Simulation summary

[GGA-PBEsol] Rh5CoAl6 (space group Cmmm) (remark: doubtful: it includes the strain energy of another functional's geometry): formation energy from the elements = -1.0 eV/atom
[MACE-MPA-0+D3(BJ) (machine-learned potential)] In3AlP4 (space group P3m1): formation energy from the elements = -0.3 eV/atom
[GGA-PBE] GeSb2Se2Te2 (space group I-4m2): formation energy from the elements = -0.1 eV/atom
[LDA] Mg2Hg2SeTe3 (space group Cm) (remark: doubtful: it includes the strain energy of another functional's geometry): formation energy from the elements = -0.5 eV/atom